compound; symmetry; system; functional; result
DyCuSb2; P4/nmm; neutral Cu-on-Sb antisite (8-fold site), 32-atom cell, from the pure elements; MACE-MPA-0 (machine-learned potential); energy of formation 0.72 eV
orthorhombic TlNb₅; Cmmm, no. 65; -; DFT (r2SCAN); electronic DOS in a window of about ±0.4 eV centered on the Fermi energy 0.796 states/eV per atom